[HSE] La₂O₂Se (space group P3̄m1, #164), Oᵢ defect: transition level above valence band (0/-2) = 0.88 eV, transition level below conduction band (0/-2) = 2.50 eV
[r²SCAN] RhIn0.233Ga0.767 (space group Pm-3m), random alloy: formation energy = -0.6 eV per atom
[r2SCAN with HSE06 band edges] SiP2O7 (space group P63/m), Si vacancy: unpaired electrons (charge +2) = 2, unpaired electrons (charge +1) = 1, unpaired electrons (charge 0) = 0.00, unpaired electrons (charge -1) = 1, unpaired electrons (charge -2) = 0.00, unpaired electrons (charge -3) = 1
[r2SCAN with HSE06 band edges] Cu6SnWS8 (space group F-43m), Cu on Sn's site (remark: further charges may be stable): unpaired electrons (charge 0) = 1, unpaired electrons (charge -1) = 2, unpaired electrons (charge -2) = 1